Simulation summary

Calculations on BaTh2N3 (P-3m1) with GGA-PBE yield a computed bandgap energy of 0.0 eV. Calculations on CaCuOCl (#63) with HSE yield a computed bandgap energy of 3.6 eV. Calculations on KLuBr4 (P2/c) with HSE yield a computed bandgap energy of 5.7 eV. Calculations on TlAsO$_3$ (#148) with HSE yield a computed bandgap energy of 3.4 eV. With HSE, we obtain for KCuTe (#187) a computed bandgap energy of 1.6 eV. Calculations on PdSnF$_8$ (#5) with HSE yield a computed bandgap energy of 2.9 eV. Calculations on Sr2AsI (R-3m) with HSE yield a computed bandgap energy of 2.1 eV. With HSE, we obtain for CaSnS$_2$ (#14) a computed bandgap energy of 1.2 eV. Calculations on CuSb$_2$Se$_4$ (#164) with GGA-PBE yield a computed bandgap energy of 0.0 eV. Calculations on tetragonal CsLaRh4P4 (P4/mmm, no. 123) with r²SCAN yield a computed bandgap energy of 0.0 eV. With HSE, we obtain for Cd$_2$Br$_3$Cl (#166) a computed bandgap energy of 4.1 eV. With r²SCAN, we obtain for Eu2Ir2Br (P-6m2) a computed bandgap energy of 0.0 eV. Calculations on BaAuSi (Immm) with r²SCAN yield a computed bandgap energy of 0.0 eV. With LDA, we obtain for AcNiGe$_3$ (#107) a computed bandgap energy of 0.0 eV. With HSE, we obtain for LuBi$_2$O$_4$I (#123) a computed bandgap energy of 2.2 eV. With r²SCAN, we obtain for Y6WO12 (R-3) a computed bandgap energy of 3.5 eV.